DFT results

ωB97M-V//r2SCAN+rVV10 gives SiH2(NEt2)2 adsorbed on bare α-quartz SiO2(0001), closed by siloxane bridges (undissociated, 0.70 molecules/nm²) (remark: not checked against measurements) an adsorption energy (negative if bound) of -0.66 eV.